{"compound": "Cl as an interstitial at the interface of Al0.5Ga0.5As on GaAs(001)", "system": "1.56×10¹⁴ per cm²", "method": "HSE06", "segregation energy (from the interior of Al0.5Ga0.5As) [eV]": -0.03, "shift of the band offsets (Al0.5Ga0.5As less GaAs) [eV]": 0.06}
{"compound": "Se in place of Ge or Si at the interface of Si0.5Ge0.5 on Si(111)", "system": "1.95×10¹⁴ per cm²", "method": "r²SCAN", "remark": "the alloy is an ordered stand-in", "segregation energy (from the interior of Si) [eV]": 0.01, "segregation energy (from the interior of Si0.5Ge0.5) [eV]": -0.02, "partition energy (inside Si0.5Ge0.5 less inside Si) [eV]": 0.03}
{"compound": "Si(110)/MoSi2(001) heterointerface with As atoms occupying Si sites", "system": "1.59·10¹⁴ at./cm²", "method": "HSE06", "remark": "a nearly equal site gives another shift; the contact is strongly strained; the reference site may not be converged; an idealized interface; the same calculation in r2SCAN failed its lab check", "segregation energy (from the interior of Si) [eV]": -0.82, "segregation energy (from the interior of MoSi2) [eV]": -0.93, "partition energy (inside MoSi2 less inside Si) [eV]": 0.11}
{"compound": "Ti5Si3(0001)/Si0.5Ge0.5(111) interface with N substituted for Ge or Si", "system": "0.63·10¹⁴ at./cm²", "method": "r²SCAN", "remark": "another sort of site lies lower; the contact is strongly strained; the reference site may not be converged; an idealized interface; this method failed its lab check", "segregation energy (from the interior of Si0.5Ge0.5) [eV]": -4.55, "segregation energy (from the interior of Ti5Si3) [eV]": -3.57}
{"compound": "Si_Ge at the Al(001)/Ge(001) interface", "system": "1.55·10¹⁴ at./cm²", "method": "HSE06", "remark": "an idealized interface; the same calculation in r2SCAN failed its lab check", "segregation energy (from the interior of Ge) [eV]": 0.02, "shift of the electron barrier (doped less clean) [eV]": 0.00}
{"compound": "Si(001)/TiSi(101) heterointerface with S atoms occupying Si sites", "system": "0.84·10¹⁴ at./cm²", "method": "r²SCAN", "remark": "a nearly equal site gives another shift; an idealized interface; this method failed its lab check", "segregation energy (from the interior of Si) [eV]": -2.13, "segregation energy (from the interior of TiSi) [eV]": -0.45, "shift of the electron barrier (doped less clean) [eV]": -0.01}
{"compound": "H as an interstitial at the interface of Ge on Si(110)", "system": "1.59×10¹⁴ per cm²", "method": "r²SCAN", "segregation energy (from the interior of Si) [eV]": 0.05, "segregation energy (from the interior of Ge) [eV]": -0.03, "partition energy (inside Ge less inside Si) [eV]": 0.08}
{"compound": "Ru substituting for Ti at the interface between C49-TiSi2(010) and Si0.5Ge0.5(001)", "system": "1.62·10¹⁴ at./cm²", "method": "HSE06", "remark": "an idealized interface; the same calculation in r2SCAN failed its lab check", "segregation energy (from the interior of C49-TiSi2) [eV]": -1.90, "shift of the electron barrier (doped less clean) [eV]": -0.02}
{"compound": "Ni as an interstitial at the interface of SiO2 on Si(001), model with a dimer", "system": "1.69×10¹⁴ per cm²", "method": "r²SCAN", "remark": "another sort of site lies lower; an idealized interface; this method failed its lab check", "segregation energy (from the interior of Si) [eV]": -0.22, "potential step from the dopant (rise of SiO2's bands against Si's) [eV]": -0.02}
{"compound": "Bi substituting for Ge or Si at the Si/Si0.75Ge0.25(001) interface", "system": "0.83·10¹⁴ at./cm²", "method": "r²SCAN", "remark": "the alloy is an ordered stand-in", "segregation energy (from the interior of Si0.75Ge0.25) [eV]": 0.00, "segregation energy (from the interior of Si) [eV]": -0.01}
{"compound": "PtSi(110)/Si0.5Ge0.5(111) interface with Se substituted for Ge or Si", "system": "0.63·10¹⁴ at./cm²", "method": "r²SCAN", "remark": "the reference site may not be converged; an idealized interface; this method failed its lab check", "segregation energy (from the interior of Si0.5Ge0.5) [eV]": -1.65, "segregation energy (from the interior of PtSi) [eV]": -2.48}
{"compound": "As replacing Si at the interface between Si(001) and SiO2, model with interface roughness", "system": "1.69·10¹⁴ at./cm²", "method": "HSE06", "remark": "another sort of site lies lower; a nearly equal site gives another shift; an idealized interface; this method failed its lab check", "segregation energy (from the interior of Si) [eV]": 0.00}